First-principles data

HfO2 (space group Pca21), interstitial Pd by DD-RSH-CAM -> nearest-neighbor Pd-O distance (charge state -4) 2.12 angstrom
β-Ga<sub>2</sub>O<sub>3</sub>, Pd in an interstitial position by r²SCAN -> nearest-neighbor Pd-O distance (charge state +4) 1.96 angstrom, nearest-neighbor Pd-O distance (charge state +2) 1.95 angstrom, nearest-neighbor Pd-O distance (charge state +1) 1.97 angstrom, nearest-neighbor Pd-O distance (charge state 0) 1.99 angstrom
corundum (Al<sub>2</sub>O<sub>3</sub>), Pd in an interstitial position by HSE06 (remark: the guest may have taken a host atom's site) -> nearest-neighbor Pd-O distance (charge state +4) 1.93 angstrom, nearest-neighbor Pd-O distance (charge state +3) 1.95 angstrom